First-principles data

Q: What does DD-PBE0 give for interstitial H in amorphous Ga-Zn-O with an Ga/Zn atomic ratio of 2/1 (mean over sites) (remark: a learned potential made the glass; not checked against measurements; leaves out levels buried in the valence band, so may be too shallow; some of its traps are shallow in r2SCAN, and may ionise in a larger cell)?
A: The filled Kohn-Sham defect level relative to the conduction band minimum (charge -1, as a hydroxyl beside two trapped electrons) is -2.86 eV.

Task: estimate the HSE06 (relaxed in HSE06) result for V_O filled by one H in low-density amorphous InGaZnO4 (mass density 5.24 g/cm³) (mean over sites) (remark: a learned potential made the glass; not checked against measurements; leaves out levels buried in the valence band, so may be too shallow; some of its traps are shallow in r2SCAN, and may ionise in a larger cell).
Answer: occupied KS defect level relative to the CBM, charge state -1 -1.07 eV

Q: What does DFT (r2SCAN) give for an O vacancy in amorphous In-Ga-Zn oxide (In:Ga:Zn = 3:2:1) (mean over sites) (remark: a learned potential made the glass; probably too shallow; leaves out levels buried in the valence band, so may be too shallow; some of its traps are shallow in r2SCAN, and may ionise in a larger cell)?
A: The occupied KS defect level relative to the CBM, charge state 0 is -0.55 eV.

Task: estimate the HSE06 (relaxed in HSE06) result for an O vacancy holding one H in amorphous In-Ga-Zn oxide (In:Ga:Zn = 1:1:4) (mean over sites) (remark: a learned potential made the glass; not checked against measurements; leaves out levels buried in the valence band, so may be too shallow; some of its traps are shallow in r2SCAN, and may ionise in a larger cell).
Answer: occupied KS defect level relative to the CBM, charge state -1 -0.82 eV